First-principles data

According to r2SCAN meta-GGA, Cd migration by the interstitial mechanism in HfC (Fm-3m) (remark: not checked against measurements) has a migration barrier in all three dimensions of 2.63 eV, a transition-state solution energy of Cd, highest saddle, vs. elemental bulk Cd of 12.12 eV, a true interstitial energy above the ground-state configuration on a host lattice site of 1.28 eV and a migration barrier for purely interstitial diffusion, without occupying a host lattice site of 1.35 eV. At the r2SCAN meta-GGA level, He trapped at a vacancy of Ru in RuSi (No. 221) (He next to 8 Si and 6 Ru) shows a minimum He-Si distance of 2.45 Å, a minimum He-Ru distance of 2.93 Å and a d(He–V_Ru) with the vacancy at the nearest ideal Ru site of 0.00 Å. At the r²SCAN-D4//ωB97X-D3(BJ) level, gaseous NiH(dmamp) (name: (1-dimethylamino-2-methyl-2-propoxo)hydridonickel) (remark: the singlet is spin-contaminated, so the true gap may differ much) shows an electronic energy difference (singlet minus triplet) of 0.38 eV. At the G0W0@r²SCAN + r²SCAN+rVV10 relaxation energies level, a copper-for-hafnium substitution (CuHf) in CdI2-type HfS$_{2}$ (remark: less sure for a partly filled d or f shell; a charge may not be stable; a doubtful quasiparticle; not converged with the cell's size; not checked against measurements) shows a transition level ε(0/+1) measured from the VBM of 0.13 eV.